Calculated properties

crystal; space group; system; theory; work function [eV]
CrCuS4Sn(011); Imma, #74; -; DFT (r2SCAN); 5.3
AlMgSi(210); Pnma, #62; -; DFT (r2SCAN); 4.2
D03 Ta3W(111); -; -; DFT (r2SCAN); 3.9
AgCa(010); Cmcm, #63; -; r2SCAN+rVV10; 2.8
Al2DyGe2(10-11); P-3m1, #164; -; DFT (r2SCAN); 3.5
Hf3CAs; Cmcm; (130) surface; DFT (r2SCAN); 3.8
Co2InNd2(100); P4/mbm, #127; -; DFT (r2SCAN); 2.8
Ag2LaMg4(701); P4_2/mnm, #136; -; DFT (r2SCAN); 3.4
delta-Al3Pd2(11-20); -; -; r2SCAN+rVV10; 4.8
Ir3Ni(110); I4/mmm, #139; -; DFT (r2SCAN); 4.9
La2Si4Zr3(20-1); P2_1/c, #14; -; DFT (r2SCAN); 3.4
Li5Sn2(10-11); R-3m, #166; -; r2SCAN+rVV10; 2.8